At the DFT-PBEsol level, a neutral Co-on-Si antisite in fluorite-type CoSi2 (Fm-3m) (24-atom cell, Co-rich) shows an energy of formation of 0.40 eV.

According to DFT-PBEsol, Ga5AlPN2As3 (Pm) has an E_f of -0.20 eV atom⁻¹.

According to PET-OMAD-S (machine-learned potential), the (110) rock-salt magnesium telluride surface (16.7 Å thin film) has a surface energy of 0.55 J m-2.

According to DFT (LDA), a freestanding sheet of SnGeS2 (P2_1/m) (layer count 2) has a hole effective mass mh* harmonically averaged over directions of 0.434 m_0.

According to MACE-MPA-0 (machine-learned potential), a neutral Zr vacancy in ZrO2 (Pca21) (24-atom cell, O-rich) has an energy of formation of 4.52 eV.

According to WC, MgZn3O4 (Pm) has an E_f of -1.84 eV atom⁻¹.

According to HSE06@PBE, the (010) Zn4S2SeTe surface (Cm) (8.1 Å thin film) has a calculated minimum vertical band gap of 2.956 eV.

At the DFT-PBE level, the (11-20) YAlInN3 surface (P3m1) (8.1 Å thin film) shows an electron affinity (EA) of 2.79 eV.